{"formula": "Ge1 Pd1 Pt2", "sg": "#12", "xc": "r²SCAN+D3(BJ)", "DOS within ~0.4 eV of E_F [states/eV per atom]": 0.285}